Relaxed structures from a DFT study of an ordered monolayer of the silanetriol C4H12O3Si (O-H* + R-Si(OH)3 → O-Si(OH)2R* + H2O, R = butyl) on hydroxylated monoclinic HfO2(001), with 7.6 bridging OH per nm²; 3.79 molecules per nm², 1 per cell

They can include metastable forms, forms that only their symmetry keeps from distorting, and reference structures, such as a clean host or a free molecule. Many lattices were held, and may come from another functional. Learned potentials proposed many of the starting structures, and made any amorphous part.

A slab (4 C, 14 H, 8 Hf, 20 O and 1 Si atoms), relaxed in rev-vdW-DF2 with the first 9 atoms held:
47
Lattice="5.0895 0 0 0 5.1842 0 0 0 42" pbc="T T F"
H 3.29 1.961 1
O 3.83 1.323 1.472
H 0.564 0.193 1.64
O 4.339 3.885 1.774
O 1.187 0.791 2.099
Hf 2.994 4.966 2.691
Hf 5.069 2.405 2.924
O 1.733 3.437 3.217
O 3.591 1.225 4.028
O 4.037 3.885 4.312
O 0.814 1.647 4.834
Hf 2.461 2.777 5.204
Hf 4.704 0.215 5.657
O 1.307 4.269 5.944
O 3.129 1.333 6.61
O 3.622 3.848 6.889
O 0.368 0.901 7.523
Hf 2.067 4.961 7.84
Hf 4.265 2.376 8.266
O 0.88 3.481 8.6
O 2.716 1.275 9.204
O 3.187 3.958 9.485
O 4.997 1.686 10.178
Hf 1.617 2.797 10.496
Hf 3.841 0.178 10.868
O 0.476 4.31 11.245
H 1.404 0.365 11.628
O 2.109 1.093 11.706
O 3.001 3.556 12.023
O 4.41 1.362 12.871
H 0.392 4.058 12.963
Si 3.703 2.856 13.34
H 4.557 0.683 13.577
O 4.933 3.889 13.785
H 1.703 2.134 14.542
C 2.651 2.612 14.849
H 1.96 4.674 14.886
H 3.155 1.894 15.526
C 2.362 3.928 15.595
H 3.308 4.347 15.986
H 0.466 3.246 16.354
H 0.492 0.57 16.602
C 1.363 3.763 16.741
C 0.957 5.099 17.359
H 1.796 3.102 17.514
H 1.831 0.452 17.764
H 0.233 4.969 18.18

A slab (4 C, 14 H, 8 Hf, 20 O and 1 Si atoms), relaxed in rev-vdW-DF2 with the first 9 atoms held:
47
Lattice="5.0895 0 0 0 5.1842 0 0 0 42" pbc="T T F"
H 3.29 1.961 1
O 3.83 1.323 1.472
H 0.564 0.193 1.64
O 4.339 3.885 1.774
O 1.187 0.791 2.099
Hf 2.994 4.966 2.691
Hf 5.069 2.405 2.924
O 1.733 3.437 3.217
O 3.591 1.225 4.028
O 4.036 3.884 4.309
O 0.818 1.64 4.826
Hf 2.463 2.775 5.202
Hf 4.702 0.216 5.656
O 1.3 4.262 5.941
O 3.122 1.329 6.625
O 3.618 3.841 6.876
O 0.379 0.925 7.5
Hf 2.064 4.958 7.822
Hf 4.266 2.369 8.283
O 0.835 3.528 8.6
O 2.675 1.266 9.248
O 3.171 3.953 9.448
O 5.025 1.654 10.154
Hf 1.643 2.812 10.449
Hf 3.73 0.226 10.907
O 0.387 4.263 11.257
O 2.349 1.446 11.886
O 2.879 3.767 11.998
H 0.329 4.036 12.25
O 4.486 1.147 12.798
H 0.363 1.306 12.887
Si 3.369 2.506 13.042
O 4.759 3.424 13.634
H 4.484 4.291 13.995
H 1.454 1.826 14.507
C 2.432 2.313 14.657
H 1.794 4.391 14.72
H 3.023 1.62 15.288
C 2.21 3.634 15.411
H 3.18 4.037 15.764
H 0.337 3.017 16.278
H 0.465 0.341 16.557
C 1.273 3.498 16.615
C 0.958 4.842 17.27
H 1.726 2.812 17.354
H 1.878 0.159 17.615
H 0.292 4.728 18.14

A slab (4 C, 14 H, 8 Hf, 20 O and 1 Si atoms), relaxed in rev-vdW-DF2 with the first 9 atoms held:
47
Lattice="5.0895 0 0 0 5.1842 0 0 0 42" pbc="T T F"
H 3.29 1.961 1
O 3.83 1.323 1.472
H 0.564 0.193 1.64
O 4.339 3.885 1.774
O 1.187 0.791 2.099
Hf 2.994 4.966 2.691
Hf 5.069 2.405 2.924
O 1.733 3.437 3.217
O 3.591 1.225 4.028
O 4.037 3.886 4.311
O 0.812 1.651 4.838
Hf 2.463 2.776 5.203
Hf 4.704 0.215 5.657
O 1.31 4.273 5.938
O 3.128 1.332 6.613
O 3.624 3.847 6.883
O 0.362 0.89 7.531
Hf 2.067 4.953 7.832
Hf 4.276 2.383 8.267
O 0.887 3.468 8.579
O 2.701 1.283 9.205
O 3.184 3.972 9.482
O 4.974 1.724 10.189
Hf 1.653 2.748 10.477
Hf 3.739 0.235 10.897
O 0.491 4.359 11.246
H 1.136 5.063 11.584
O 2.144 1.178 11.719
O 2.988 3.635 12.021
O 4.497 1.356 12.839
H 0.387 1.498 12.818
Si 3.534 2.734 13.307
H 4.662 4.644 13.825
O 4.604 3.712 14.112
H 2.069 1.04 14.31
H 1.38 2.678 14.428
C 2.307 2.092 14.555
H 4.805 1.54 15.756
C 2.757 2.191 16.025
H 3.672 0.234 16.125
H 3.021 3.236 16.266
C 3.932 1.279 16.38
H 1.9 1.932 16.674
C 4.319 1.369 17.855
H 0.063 0.691 18.099
H 4.629 2.394 18.12
H 3.469 1.1 18.504

A slab (4 H, 8 Hf and 18 O atoms), relaxed in rev-vdW-DF2 with the first 9 atoms held:
30
Lattice="5.0895 0 0 0 5.1842 0 0 0 42" pbc="T T F"
H 3.29 1.961 1
O 3.83 1.323 1.472
H 0.564 0.193 1.64
O 4.339 3.885 1.774
O 1.187 0.791 2.099
Hf 2.994 4.966 2.691
Hf 5.069 2.405 2.924
O 1.733 3.437 3.217
O 3.591 1.225 4.028
O 4.037 3.888 4.309
O 0.808 1.653 4.846
Hf 2.464 2.776 5.203
Hf 4.701 0.213 5.659
O 1.309 4.274 5.937
O 3.125 1.328 6.607
O 3.625 3.833 6.876
O 0.349 0.88 7.552
Hf 2.065 4.961 7.826
Hf 4.263 2.377 8.28
O 0.877 3.479 8.599
O 2.725 1.254 9.202
O 3.183 3.937 9.432
O 4.989 1.766 10.284
Hf 1.593 2.893 10.54
Hf 3.851 0.14 10.777
O 0.481 4.404 11.215
O 2.347 1.275 11.814
H 1.667 0.568 11.982
O 2.937 3.84 12.003
H 3.465 3.214 12.528
